Task: estimate the r2SCAN-D4//ωB97M-V result for the gas-phase reaction Se(vinyl)2 → SeH(vinyl) + C2H2 (remark: not checked against measurements).
Answer: one-step enthalpy of the transition state relative to the reactants at 298 K 301.4 kJ/mol

Q: What does r2SCAN+rVV10 give for an isolated slab with 6 metal-atom layers built from bulk ferroelectric Pca21 Hf0.5Zr0.5O2 in the (100) orientation (polar axis along c, alternating Hf and Zr planes, 1 HCl adsorbed per 26 Å² surface cell on each side) (remark: not checked against measurements)?
A: The avg. bond length (cation layer no. 1 from the +P surface) is 2.154 Å, the avg. bond length (cation layer no. 2 from the +P surface) is 2.130 Å, the avg. bond length (cation layer no. 3 from the +P surface) is 2.135 Å, the avg. bond length (cation layer no. 4 from the +P surface) is 2.135 Å, the avg. bond length (cation layer no. 5 from the +P surface) is 2.130 Å and the avg. bond length (cation layer no. 6 from the +P surface) is 2.152 Å.

Q: What does rev-vdW-DF2 give for cyclo[CCCH2CH2CCCH2CH]_ad + O_ad → cyclo[CCCH2CHCCCHCH2]_ad + OH_ad on the (211) surface of Ir (remark: not checked against measurements)?
A: The ΔE_rxn (species adsorbed separately) is 0.05 eV.

Task: estimate the hybrid DFT (HSE06) result for O interstitial in a TaN(001)/amorphous Al2O3/TaN(001) stack (1.8 Å from the outermost electrode layer at interface 2, areal density 8.0×10¹³ cm⁻²) (remark: one site in one model; another form of the defect shifts it differently; only its sign was checked against measurements).
Answer: electron Schottky barrier shift (positive if the effective work function rises) 0.05 eV

Q: What does DFT (PBEsol) give for the band of the bend of GeH bonded to Ge and two Si (2 modes per cell) at the reacting site before the step Si-H* + HfCl4 → Si-HfCl3* + HCl on H-terminated Si0.5Ge0.5(100)-(2×1) (one H per dimer atom) (computational cell 1.2 nm² in area) (remark: not checked against measurements; one random arrangement of the alloy)?
A: The out-of-plane IR intensity per cell is 0.3 km/mol.

Q: What does r2SCAN on r2SCAN+rVV10 geometries give for a vacancy of O at the 180° domain wall on (100) in tetragonal BaTiO3 (with a and b clamped to SrTiO3, charge +2, defect at (0.5, 0.5, 0) of the non-polar parent's cell, one defect per 65 Å² of wall) (remark: not checked against measurements; the defect partly reverses its neighbours; uncorrected for its images' field, which can attract the wall)?
A: The defect–wall interaction energy, with attraction counted as positive is 0.033 eV and the absolute value of the defect energy difference between the two domains is 0.001 eV.

Task: estimate the DFT (r2SCAN) result for silver at the gallium position (Ag_Ga) in InGaZnO4 (indium gallium zinc oxide) (P2/m) (cation-ordered cell, M = 1 μB at charge +1, M = 0 μB at charge 0) (remark: one charge would lose its carrier to a band; depends on the cell's size; such values missed their lab check).
Answer: energy of the effective phonon mode at charge +1, 1D configuration coordinate for the +1/0 transition 24 meV, lattice relaxation energy in charge state 0, starting from the relaxed structure of charge state +1 0.29 eV, Huang-Rhys parameter for charge state 0, from the relaxed geometry of charge state +1 4.8, energy of the effective phonon mode at charge 0, 1D configuration coordinate for the +1/0 transition 30 meV and luminescence band width at 0 K for capture of an electron by the defect with charge +1 0.33 eV

Task: estimate the B2GP-PLYP-D3(BJ)//ωB97X-D3(BJ) result for the production of NCO⁻ plus AlH by dissociative attachment of a free electron to vapor-phase AlH(NCO) (remark: not checked against measurements).
Answer: thermodynamic energy threshold E_thr at 0 K 0.37 eV

Q: What does r2SCAN+rVV10 give for (1-ethyl-1,4-cyclohexadiene)(ethylbenzene)ruthenium adsorbed on a full inhibitor layer of trimethoxy(propyl)silane (bound by Si(nPr)(OMe)3 → SiC5H13O2* + CH3O*; 1.7 per nm²), less one molecule per cell, on clean (100)-oriented TiN surface (1.78 nm² of surface per supercell) (remark: not checked against measurements)?
A: The molecular ΔE_ads (negative for binding) is -1.19 eV.

Q: What does optB88-vdW//rev-vdW-DF2 give for the reaction HCHO* → HCO* + H* on Co/Si-terminated CoSi2(110) (remark: the same calculation in rev-vdW-DF2 missed its lab check)?
A: The ETS − EIS, with the adsorbed reactant as initial state is 0.96 eV and the transition-state energy relative to the gas-phase reactant is -1.06 eV.

Task: estimate the DFT (r2SCAN) result for InP:Se (F-43m, N_Se = 6.1×10²⁰ cm⁻³, 3.12% of P sites) (periodically repeated neutral impurities, r2SCAN+rVV10 lattice of the pure host) (remark: not checked against measurements).
Answer: SOC correction to EF − EC in a rigid-band model of the pristine host at equal electron density -0.003 eV

Task: estimate the scalar-relativistic LDA result for a free pair of neutral neon and scandium atoms (zero of energy at infinitely separated atoms, lowest electronic state obtained) (remark: not checked against measurements).
Answer: energy relative to the separated atoms at R = 0.9 Å 67.62 eV, energy relative to the separated atoms at R = 1 Å 45.51 eV, energy relative to the separated atoms at R = 1.1 Å 30.26 eV, energy relative to the separated atoms at R = 1.2 Å 19.62 eV, energy relative to the separated atoms at R = 1.3 Å 12.43 eV and energy relative to the separated atoms at R = 1.4 Å 7.715 eV

Task: estimate the RPBE result for the Co vacancy at the basal ⟨a⟩ edge dislocation in Co (cobalt metal) (P6_3/mmc) (b = 1/3⟨11-20⟩, ξ ∥ ⟨1-100⟩, gliding on (0001), periodic images of the defect 8.7 Å apart along the line).
Answer: distance of the lowest-energy site from the dislocation core centre 3.8 Å

Q: What does RPBE give for Si segregated at the fcc Rh Σ5 (210)[001] symmetric tilt GB (solute coverage of 1.24 nm⁻²) (remark: the same calculation in r2SCAN missed its lab check)?
A: The energy change on moving the solute from its most stable bulk Rh site to the most stable segregation site (negative if bound) is -0.88 eV.

Q: What does r2SCAN on r2SCAN+rVV10 geometries give for a surface Ru atom (bonded to H and 9 Ru; 1.2 Å below the adsorbate-free surface's top heavy atom; one of 2 alike) beside intact adsorbed 3-hexyne on Ru(0001) slab with an ordered (2×2) overlayer of O adatoms in threefold hcp positions (¼ monolayer) (adsorbate coverage of 0.99 per nm²)?
A: The Q_Bader of Ru (ground state) is 0.05 e and the Bader charge on core-ionised Ru, counting the hole's positive charge is -0.23 e.

Task: estimate the r2SCAN+rVV10 result for a full inhibitor layer of chlorotrimethylsilane (bound by SiMe3Cl → SiC3H9* + Cl*) on clean W(110) (supercell area 1.48 nm², surface density 2.0 molecules per nm²) (remark: its electronic state is in doubt).
Answer: mean Si-W bond length to the surface 2.71 Å, mean C-W bond length to the surface 2.65 Å, mean net Bader charge of the largest adsorbed fragment per molecule -0.35 e and difference in cell dipole moment, inhibited minus uninhibited surface (positive if its positive end points outward) 1.20 e Å